DFT (r2SCAN) predicts that m-phase Hf$_{0.5}$Zr$_{0.5}$O$_2$ (P21/c) containing yttrium at 6.25% and tungsten at 3.12% of all cations (fully relaxed, single Zr$_{15}$Hf$_{14}$Y$_2$WO$_{64}$ SQS) (remark: not checked against measurements) has a mean high-frequency relative permittivity of 4.73.
DFT (LDA) predicts that P42/nmc ZrO$_2$ with 1.56% of the anion sites occupied by N and 1.56% by H (σ = 0, Zr$_{32}$O$_{62}$NH supercell) (remark: not checked against measurements) has a mean high-frequency relative permittivity of 5.69.
DFT (PBEsol) predicts that Pca2₁ HfO$_2$ with Ba on 3.12% and W on 3.12% of the cation sites (fully relaxed, single Hf$_{30}$BaWO$_{64}$ SQS) (remark: not checked against measurements) has a mean high-frequency relative permittivity of 5.22.
DFT (r2SCAN) gives tetragonal (P42/nmc) ZrO2 with La on 9.38% of the cation sites and V on 9.38% of the cation sites (stress-free, one quasi-random Zr26La3V3O64 cell) (remark: not checked against measurements; the tetragonal cell is distorted, and is tetragonal only on average) a mean high-frequency relative permittivity of 5.13.
DFT (r2SCAN) predicts that polar orthorhombic (Pca21) HfO2 with V on 12.5% of the cation sites and N on 6.25% of the anion sites (stress-free, one quasi-random Hf28V4O60N4 cell) (remark: not checked against measurements) has a mean high-frequency relative permittivity of 5.06.
r2SCAN+rVV10 predicts that Ge-substituted Hf$_{0.75}$Zr$_{0.25}$O$_2$ (monoclinic, P21/c) with a Ge cation fraction of 3.12% (fully relaxed, single Hf$_{23}$Zr$_8$GeO$_{64}$ SQS) (remark: not checked against measurements) has a mean high-frequency relative permittivity of 4.65.
DFT (r2SCAN) gives m-phase ZrO$_2$ (P21/c) containing strontium at 6.25% and tantalum at 12.5% of all cations (fully relaxed, single Zr$_{26}$Ta$_4$Sr$_2$O$_{64}$ SQS) (remark: not checked against measurements) a mean high-frequency relative permittivity of 4.87.
DFT (r2SCAN) gives monoclinic (P21/c) Hf0.25Zr0.75O2 with Si on 6.25% of the cation sites (stress-free, one quasi-random Zr23Hf7Si2O64 cell) (remark: not checked against measurements) a mean high-frequency relative permittivity of 4.66.